First-principles data

1. Ta4AlSi [I422], W substituting for Ta, 1 in 16: PBEsol energy of substitution 0.6 eV
2. Ga6AlP3As4 [Cm]: PBEsol calculated largest gap near E_F 0.942 eV, calculated E_LUMO − E_HOMO 0.942 eV
3. L12 Fe3Pt [Pm-3m], Ru substituting for Pt, 1 in 8: AM05 (remark: doubtful) total magnetization of the cell 67.52 Bohr magnetons
4. La2HfZrPt2 [Ibam], (001) surface, 4.7 Å film: PET-MAD-S 1.6 (machine-learned potential) γ_surf 1.1 J/m2
5. CaMg4Pd2 intermetallic [P4_2/mnm, #136], cadmium incorporated on the magnesium sublattice, 1 out of 16: HSE06 mean density of states in a window of roughly ±0.4 eV centred on E_F 0.359 states/eV per atom
6. niobium boride (Nb3B2) [P4/mbm, #127], (101) surface, 5.8 Å thick film: BEEF-vdW calculated E_g 0.0 eV; vs expt.: bulk Nb3B2 (P4/mbm): band gap = 0 eV (metallic, no gap)
7. Zr6FeBi2 [P31m], neutral Zr vacancy (14-fold site), 27-atom cell, from the pure elements: PET-MAD-S 1.6 (machine-learned potential) ΔE_f 2.9 eV
8. sodium niobium sulfide (NaNbS6) [Cc, #9]: HSE06 calculated largest gap near E_F 2.566 eV, calculated E_LUMO − E_HOMO 2.566 eV